Simulation summary

bare NiSi(010), in the setting Pnma, whose b is the shortest axis, surface Si atom (bonded to 4 Ni and Si, and to O of the adsorbate; 0.1 Å above the adsorbate-free surface's top heavy atom; one of 2 alike) beside intact adsorbed Mo(CO)6, coverage 0.89 per nm² by PBEsol ΔSCF on r²SCAN+rVV10 geometries (remark: its lab check passed, but had no case like this; the thin slab distorts; the surface is metastable, as it has a lower form; at best metastable, as a reacted form is lower; a bond of the surface opens) -> core-level Si 2p3/2 binding energy (from the Fermi level, calibrated to one measured line) 99.98 eV, core-level Si 2p3/2 binding-energy shift (relative to the substrate's own line) 0.21 eV
4H-CSi, titanium at an interstitial site (Tiᵢ), spin-polarized, total moment 1 μB at charge state +3 and 2 μB at charge state +2 by DD-r²SCAN (remark: such values missed their lab check) -> relaxation energy (charge +3, from the geometry of charge +2) 0.38 eV, Huang Rhys factor (charge +3, from the geometry of charge +2) 6.7, effective phonon energy (charge +3, along the +3/+2 configuration coordinate) 48 meV, relaxation energy (charge +2, from the geometry of charge +3) 0.44 eV, Huang Rhys factor (charge +2, from the geometry of charge +3) 7.4, effective phonon energy (charge +2, along the +3/+2 configuration coordinate) 53 meV
low quartz (O₂Si), substitutional nitrogen on the oxygen site (NO), charge 0, C1 symmetry, atom: the defect's N, with 2 Si as neighbours by PBEsol at r²SCAN's lattice -> single-atom (Einstein) wavenumber (stiffest axis, with all other atoms held) 953 cm-1
cubic ordered In₀.₇₅Al₀.₂₅As (space group P4̄3m), substitutional antimony on the arsenic site (SbAs), ordered compound, μi set to the pure elements by rev-vdW-DF2 with HSE06 band edges (remark: not checked against measurements) -> formation energy with Fermi level in mid gap 0.66 eV, most stable charge with Fermi level in mid gap 0.00 e
OH-terminated amorphous Al₂O₃ (7.2 OH nm⁻²), Ti atom (bonded to 4 I, and to 2 O of the surface) of intact adsorbed TiI4, θ = 0.90 nm⁻² by HSE06 ΔSCF on r²SCAN+rVV10 geometries (remark: its lab check passed, but had no case like this; one small patch, and a learned potential made the glass; the surface is metastable, as it has a lower form; partly dissociated, with a bond stretched by over 18%; its calibration, in a metal, may not carry over; a bond of the surface opens; less sure for a transition metal in a compound) -> core-level Ti 2p3/2 binding energy (from the vacuum level of the adsorbate-free surface, calibrated to one measured line) 462.07 eV
substrate-free brookite-type TiO₂ film ((210) orientation, 6 cation layers), hkl relative to a 9.2 Å × 5.4 Å × 5.1 Å cell, unpassivated by r²SCAN+rVV10 (remark: not checked against measurements) -> effective coordination number in cation layer 1 (counted from the surface, mean of both faces) 5.1, effective coordination number in cation layer 2 (counted from the surface, mean of both faces) 5.8, effective coordination number in cation layer 3 (counted from the surface, mean of both faces) 5.8
benzene adsorbed on TiN(111), with a full layer of NH in the places of the next N, adsorbed without dissociation, 1.08/nm² by r²SCAN+rVV10 (remark: an idealized termination) -> deformation energy of the surface 0.01 eV, deformation energy of the adsorbate 0.00 eV, interaction energy of the deformed adsorbate and surface -0.49 eV, nonlocal dispersion term of the adsorption energy -0.34 eV
the reaction CNH2* → CNH* + H* on Al/Ir-terminated IrAl(110) by rev-vdW-DF2 (remark: this method missed its lab check) -> activation barrier from the adsorbed reactant 1.29 eV
loss of one O atom from adsorbed MoO₂Cl₂ to the Mo(110) surface, leaving MoOCl₂* and O*, at a CH₃ precoverage of 7.1 per nm², lateral cell area: 1.12 nm² by rev-vdW-DF2 (remark: this method missed its lab check on clean surfaces' barriers; the saddle has no imaginary mode on a rigid slab) -> activation barrier from the adsorbed reactant 0.21 eV, energy of the transition state relative to the gas-phase reactant -2.59 eV, energy of the transition state less that on the clean surface, both relative to the gas 2.11 eV
gaseous InMe3(PMe3), name: trimethyl(trimethylphosphine)indium by B2GP-PLYP-D3(BJ)//ωB97X-D3(BJ) (remark: not checked against measurements; the ion is at best metastable; a dipole-bound anion wouldn't show in this basis) -> adiabatic electron affinity (the anion is in loosely held pieces) -0.38 eV
cubic Cd₃In (space group Pm3̄m), cell and coordinates from the r²SCAN meta-GGA by PBEsol + Boltzmann transport with a constant mean free path (remark: the same calculation in r2SCAN missed its lab check; the lattice has imaginary phonons at 295 K in one or more functionals) -> ordinary weak-field Hall coefficient at 295 K (negative if electron-like) -0.256 ×10⁻¹⁰ m³/C
outward diffusion of H at the Ru/Si-terminated CsCl-type RuSi(110) surface, the most weakly bound atom of an adsorbed layer of 9.6 H atoms/nm² (7 per cell), with the others left on the surface, from its most stable site up to 2.15 Å deep to that on the surface by BEEF-vdW on rescaled rev-vdW-DF2 geometries (remark: not checked against measurements) -> overall barrier (without zero-point energy) 0.01 eV
NiAl (space group Pm-3m), Pt migration by the vacancy mechanism, on Al's site, paired with a vacancy of Al by optB86b-vdW on r²SCAN geometries (remark: not checked against measurements; an upper bound; activation energies built on it missed their lab check) -> migration barrier (in all three dimensions) 2.12 eV, top of the highest hop in which the guest moves (above the lowest guest-vacancy pair) 1.09 eV
substrate-free ZrO₂ film 6 cation layers thick, cut parallel to the (001) plane of the tetragonal P42/nmc crystal, hkl relative to a 3.6 Å × 3.6 Å × 5.2 Å cell, unpassivated by r²SCAN+rVV10 (remark: not checked against measurements) -> spacing between cation layers 1 and 2 (counted from the surface, mean of both faces) 2.646 Å, spacing between cation layers 2 and 3 (counted from the surface, mean of both faces) 2.626 Å, spacing between cation layers 3 and 4 (counted from the surface, mean of both faces) 2.617 Å
diamond-cubic Ge (space group Fd3̄m), nitrogen-oxygen pair (N_Ge–Oᵢ), lowest-energy configuration for each charge state by DFT-HSE06 -> transition level above the valence band top at a hydrostatic volume change of -1.5% (+1/0) 0.222 eV, transition level above the valence band top at a hydrostatic volume change of +1.5% (+1/0) 0.125 eV, transition level above the valence band top at -2% biaxial strain in the (001) plane in the most favourable orientation (+1/0) 0.131 eV, transition level above the valence band top at -1% strain under uniaxial stress along [110] in the most favourable orientation (+1/0) 0.077 eV, transition level above the valence band top at +1% strain under uniaxial stress along [110] in the most favourable orientation (+1/0) 0.049 eV
a Ge dangling bond (backed by two Ge and one Si) near the interface of SiO2 on relaxed Si0.25Ge0.75(001), 0.5 Å into the Si0.25Ge0.75 from interface 2 by DFT-HSE06 (remark: one site in one model; this method failed its lab check on Si and SiC) -> effective correlation energy U (charge 0) 0.74 eV
gaseous CoF3 by PBE0-D3(BJ) -> dipole moment 0.00 D, HOMO energy -11.09 eV, calculated HOMO-LUMO gap 5.87 eV, zero-point energy 15.9 kJ/mol, standard entropy at 298 K 308 J/(mol K), harmonic wavenumber of the strongest infrared band 750 cm-1
loss of one Br atom from adsorbed SiBr₂N(CH₃)₂ to the surface, forming SiBrN(CH₃)₂* and Br*, on Si-terminated NbSi₂(101̄2) by harmonic transition-state theory on optB88-vdW//rev-vdW-DF2 (remark: the same calculation in rev-vdW-DF2 missed its lab check on barriers) -> log10 of the forward rate constant in s⁻¹ (200 °C) 9.0, log10 of the forward rate constant in s⁻¹ (300 °C) 9.7, log10 of the forward rate constant in s⁻¹ (400 °C) 10.2, log10 of the backward rate constant in s⁻¹ (300 °C, per site at unit coverages) 5.8
amorphous phase of In-Ga-Zn-O with 4:2:3 cation stoichiometry, O atom (bonded to 2 In and 2 Zn; 2.87 Å from the defect) at an O vacancy (charge +2; the missing O was bonded to 2 In, 1 Ga and 1 Zn; nearest metals Ga at 2.0 Å, In at 2.1 Å, In at 2.5 Å, Zn at 2.6 Å and Zn at 3.2 Å) by DFT-r2SCAN (remark: such values missed their lab check; a learned potential made the glass) -> quadrupole coupling C_Q of ¹⁷O -2.21 MHz, field-gradient asymmetry η 0.63
gas-phase reaction Al(C2H5)2Cp → Al(C2H5)Cp + C2H5 by a collision-limit estimate on CCSD(T)//PBE0-D3(BJ) with Lindemann falloff (remark: not checked against measurements) -> log10 of an upper bound on the rate constant in s⁻¹ (300 °C, in 100 Pa of N2) -7.3
ZrCl4 adsorbed on fluorinated wurtzite ZnO(10-10), with 11.9 F per nm², coverage 0.75 per nm², intact by HSE06-D3//r²SCAN+rVV10 (remark: not checked against measurements; the surface is metastable, as it has a lower form; at best metastable, as a reacted form is lower in r2SCAN+rVV10; a bond of the surface opens) -> adsorption energy (negative if bound) -2.14 eV
O_i defect in amorphous In-Ga-Zn oxide, cation ratio In:Ga:Zn = 2:3:1, at a site where it rests at charge 0 as a peroxide ion, with O bonded to Ga at 1.95 Å, In at 2.11 Å, and O bonded to Ga at 2.09 Å, In at 2.17 Å, In at 2.27 Å by DD-PBE0 (remark: a learned potential made the glass; not checked against measurements, and a related check on crystals missed; one site in one model) -> transition level below conduction band (0/-2) 1.61 eV, transition level above valence band (0/-2) 2.14 eV
the gas-phase reaction CH3C(CH3)C(CH3)CH3 → CH3C(CH2)C(CH3)CH3 + H by CCSD(T)//PBE0-D3(BJ) (remark: not checked against measurements) -> reaction enthalpy at 298 K 358.8 kJ/mol
bond scission in a free IrI(CO) molecule to form IrI and CO by PBE0-D3(BJ)//ωB97X-D3(BJ) (remark: not checked against measurements; a ground state's spin is unsure) -> bond dissociation energy at 0 K 2.66 eV
substitutional Sb at a lattice site 4.5 Å below the stepped Rh(211) surface by r²SCAN+rVV10 on rescaled rev-vdW-DF2 geometries (remark: the same calculation in rev-vdW-DF2 missed its lab check on pure metals; the slab may have a lower magnetic state) -> substitution energy (Sb taken from gaseous SbH3 minus 3/2 H2, Rh returned to solid Rh) -1.66 eV
CHCC on Co(0001) by r²SCAN+rVV10//rev-vdW-DF2 (remark: the same calculation in rev-vdW-DF2 missed its lab check) -> formation energy (against CH4(g) and H2(g)) 4.90 eV
vapor-phase oxidative addition (OA) step Co(CO)₂(NO) + NH₃ → CoH(NH₂)(CO)₂(NO) by PBE0-D3(BJ)//ωB97X-D3(BJ) (remark: the same calculation in ωB97M-V missed its lab check on transition metals' reaction enthalpies; spin-contaminated; a species has a lower, rearranged form; the path may end in a higher isomer of the product) -> reaction enthalpy at 298 K 103.0 kJ/mol
amorphous InGaZnO₄, O atom (bonded to 1 In, 2 Ga and 1 Zn; to 2 Ga and 1 Zn without the defect; 2.32 Å from the defect) at interstitial H (charge -1; as a hydroxyl; nearest metals Zn at 2.3 Å, Zn at 2.5 Å, Ga at 2.6 Å, Zn at 2.6 Å and Ga at 2.7 Å) by DFT-r2SCAN (remark: such values missed their lab check; a learned potential made the glass; metals trap two of the electrons, and in HSE06 such forms are almost never as stable as charge +1) -> quadrupole coupling C_Q of ¹⁷O 2.94 MHz, field-gradient asymmetry η 0.80
an isolated pair of neutral Na and Ga atoms, lowest electronic state found, relative to the separate atoms by scalar-relativistic ωB97M-V (remark: not checked against measurements) -> interaction energy (1 Å apart) 55.11 eV, interaction energy (1.1 Å apart) 35.18 eV, interaction energy (1.2 Å apart) 23.28 eV, interaction energy (1.3 Å apart) 15.92 eV, interaction energy (1.4 Å apart) 11.18 eV, interaction energy (1.5 Å apart) 8.000 eV
an adlayer of NO on Si-terminated HfSi(210) (axes b < c < a), 1.07 nm² cell by r²SCAN+rVV10//rev-vdW-DF2 (remark: not checked against measurements; may be too high, as it was run without spin) -> mean adsorption energy per adsorbate (negative if bound) (0.9 per nm²) -3.39 eV, mean adsorption energy per adsorbate (negative if bound) (3.7 per nm²) -3.29 eV, mean adsorption energy per adsorbate (negative if bound) (5.6 per nm²) -3.03 eV
TiN(001)/P4mm-PbTiO₃(001)/TiN(001) capacitor under short-circuit boundary conditions, 16 cation planes thick, ending in TiO2 below and PbO above, rock-salt TiN strained to fit the film, abrupt single-domain model, polarized toward the top interface, at the interface that the polarization points away from by r²SCAN+rVV10 (remark: not checked against measurements; the electrode is strained by up to 8.1%) -> areal density of contacts from the film's O to the electrode's Ti 13.3 per nm², shortest length of contacts from the film's O to the electrode's Ti 1.98 Å, mean length of contacts from the film's O to the electrode's Ti 1.98 Å, areal density of contacts from the film's Ti to the electrode's N 6.6 per nm², shortest length of contacts from the film's Ti to the electrode's N 2.32 Å, mean length of contacts from the film's Ti to the electrode's N 2.32 Å
hexagonal GaN, substitutional phosphorus on the nitrogen site (PN), charge +1, spin 1/2, about C1 symmetry, nucleus: N with 4 Ga at 1.92 to 1.97 Å, 3.22 Å from the atom with the most spin by PBEsol on HSE06 geometries -> isotropic ¹⁴N hyperfine coupling a 3.28 MHz, axial ¹⁴N hyperfine coupling b (A∥ = a + 2b) 3.61 MHz, quadrupole coupling eQVzz/h of ¹⁴N -0.28 MHz, net spin on the atom (in its Voronoi cell) 0.069 electrons